{"compound": "film of Ag(001) on TiO2-terminated BaTiO3(001) (cubic perovskite structure)", "method": "r2SCAN+rVV10", "remark": "this method failed a lab check: a work of adhesion's change between two substrates", "work of separation [J/m²]": 0.970, "work of adhesion (at most twice the metal's surface energy) [J/m²]": 0.973, "contact angle [degrees]": 104}
{"compound": "orthorhombic SrCO3(001) on top of rhombohedral Al4C3(0001)", "method": "r2SCAN+rVV10", "work of separation [J/m²]": 0.603, "shortest distance across [Å]": 1.93, "interface dipole [eV]": -2.30}
{"compound": "R-3 CrCl3(0001) on R-3m NiCl2(0001)", "method": "r2SCAN+rVV10", "work of separation [J/m²]": 0.236, "shortest distance across [Å]": 3.63, "interface dipole [eV]": 0.0132}
{"compound": "λ-LaBO3(100) on top of hexagonal WSe2(0001), fit 2", "method": "r2SCAN+rVV10", "work of separation [J/m²]": 0.362, "shortest distance across [Å]": 2.86, "interface dipole [eV]": 0.0417}